formula & symmetry & case & theory & density of states within about 0.4 eV of the Fermi energy [states/eV per atom] \\
\hline
FeAl$_5$ & No. 11 & neutral aluminum vacancy defect (site 3 of 4), 36-site supercell & AM05 & 0.421 \\
YFe$_2$GeP & No. 107 & substitutional sulfur on the phosphorus site, 1 out of 5 & DFT-r2SCAN & 0.560 \\
ordered W$_{0.5}$Mo$_{0.5}$Al & No. 99 & neutral tungsten-on-molybdenum antisite defect, 32-site supercell & DFT-PBEsol & 0.530 \\
InGa3N2Sb2 & R3m & - & DFT-PBEsol & 0.252 \\